DFT results

At the DFT (r2SCAN) level, the (11-20) surface of MgNi2GaGe (P3m1) (no spin) shows a work function Φ of 4.3 eV.
At the DFT (PBE) level, the Os4ZrLa(0001) surface (P-3m1) (alternate slab termination) shows an E_surf of 1.4 J m⁻².
According to RPBE, the Al2Ni2Si(11-20) surface (P3m1) has an Ead of C using RPBE of 3.05 eV, an Ead of O using RPBE of -0.87 eV and a RPBE adsorption energy of C relative to that of O of 3.92 eV.
At the DFT (r2SCAN) level, BeNa2O2 (P21/c) shows a D_calc of 2.48 g/cm³, a decomposition energy ΔEd (compound minus competing phases) of -12 meV/atom and a cohesive energy per atom of 4.40 eV atom⁻¹.
According to DFT (r2SCAN), rhombohedral PbCsF3 has a net magnetization of 0.0 μ_B/atom.
According to r2SCAN+rVV10, VAlSr2O6 (Fm-3m) has a D_calc of 5.35 g/cm³, a decomposition energy ΔEd (compound minus competing phases) of 46 meV/atom and a cohesive energy per atom of 6.16 eV atom⁻¹.
According to r2SCAN+rVV10, LiNiSn2 (Fm-3m) has a D_calc of 7.35 g/cm³, a cohesive energy per atom of 3.48 eV atom⁻¹ and a total DOS at the Fermi energy of 0.43 per eV per atom.
At the r2SCAN+rVV10 level, TaTc (Pm-3m) shows a net magnetization of 0.0 μ_B/atom.
According to DFT (r2SCAN), PtLaGeSi2 (P4/nmm) has a net magnetization of 0.0 μ_B/atom.
According to r2SCAN+rVV10, InPbF7 (P-1) has a volume of 13 A^3/atom.
At the DFT (r2SCAN) level, Rh2LaP2 (P4/nmm) shows a D_calc of 7.96 g/cm³, a decomposition energy ΔEd (compound minus competing phases) of 2 meV/atom, a cohesive energy per atom of 5.55 eV atom⁻¹ and a total DOS at the Fermi energy of 0.50 per eV per atom.
According to VASP (LDA), the annealed (1250 °C/0.06 s) Si stack of 20 nm at 4×10²⁰ P/cm³ over 1×10¹⁸ In/cm³ has a R_□ of 164 Ω/sq and an active surface doping concentration of 28.0 10¹⁹ cm⁻³.